Computed values

crystal	symmetry	theory	remark	heat of formation [eV/atom]
rhombohedral PtV<sub>4</sub>	R-3m	r²SCAN	-	-0.3
orthorhombic LiO<sub>8</sub>	F222	HSE	-	0.1
monoclinic PtS<sub>4</sub>Sn	P2/m	DFT-LDA	-	-0.3
rhombohedral CdPt<sub>4</sub>	R-3m	r2SCAN+D3(BJ)-ATM	-	-0.1
tetragonal B<sub>2</sub>CPt<sub>2</sub>Sr	I4/mmm	PET-OMat-S (machine-learned potential)	-	-0.5
monoclinic BaGe<sub>4</sub>Mg<sub>2</sub>SrZn<sub>4</sub>	C2/m	PET-OMat-S (machine-learned potential)	-	-0.3
orthorhombic InLa<sub>2</sub>Te	Cmcm	PET-MAD-S 1.6 (machine-learned potential)	-	-1.3
orthorhombic Hg<sub>2</sub>MgPb<sub>2</sub>S<sub>5</sub>	Imm2	r2SCAN+SOC	-	-0.5
tetragonal Cd<sub>5</sub>SeTe<sub>4</sub>	I-4m2	r2SCAN+D3(BJ)+SOC	doubtful: it includes the strain energy of another functional's geometry	-0.6
rhombohedral Co<sub>3</sub>GePtSi<sub>3</sub>	R3	optB86b-vdW	doubtful: it includes the strain energy of another functional's geometry	-0.4
PtNiSi2	P4mm	rMS-RPBEl	doubtful: it includes the strain energy of another functional's geometry	-0.5
rhombohedral Ta<sub>2</sub>Ti<sub>2</sub>W<sub>3</sub>	R-3m	HSE	-	0.0
hexagonal C<sub>2</sub>InMgTi<sub>4</sub>	P-6m2	AM05	doubtful: it includes the strain energy of another functional's geometry	-0.6
CaZn5As4	P-3m1	HSE	doubtful: it includes the strain energy of another functional's geometry	-0.5
cubic AlGeMo<sub>6</sub>	Pm-3	DFT-LDA	doubtful: it includes the strain energy of another functional's geometry	-0.2
ZrNbSiC	P-6m2	PET-MAD-S 1.6 (machine-learned potential)	-	-0.8
orthorhombic CaCoLaNi	Amm2	HSE	doubtful: it includes the strain energy of another functional's geometry	0.2
trigonal CsInMo<sub>2</sub>O<sub>8</sub>	P-3m1	r²SCAN	-	-2.2
orthorhombic BaGe<sub>4</sub>Pd<sub>2</sub>Si<sub>2</sub>Sr	Amm2	r²SCAN	-	-0.5
SrCaZnGa	Amm2	PET-OMat-S (machine-learned potential)	doubtful: it relaxed to a cell whose proportions differ from the given one's by over 8%	-0.3
Ga5Al3P8	P3m1	PBEsol+D3(BJ)	doubtful: it includes the strain energy of another functional's geometry	-0.4
LaLuSbTe	R3m	HSE	-	-1.5
trigonal Mn<sub>2</sub>O<sub>6</sub>Y	P-31m	GGA-PBEsol	-	-2.2
monoclinic CdHgMg<sub>2</sub>Se<sub>4</sub>	Pm	GGA-PBEsol	-	-0.7